Calculated properties

Within r2SCAN-D4//ωB97X-D3(BJ), the gas-phase ion-pair formation e⁻ + AlCl(NHtBu) → AlCl⁻ + NHtBu⁺ (rearranged) + e⁻ (remark: not checked against measurements) is found to have a thermodynamic threshold energy at 0 K of 7.09 eV.